{"compound": "chromic sulfate (Cr₂(SO₄)₃)", "space_group": "R3̄", "method": "r2SCAN+D4", "remark": "in its own antiferromagnetic order", "net magnetic moment μ [μB per atom]": 0.0}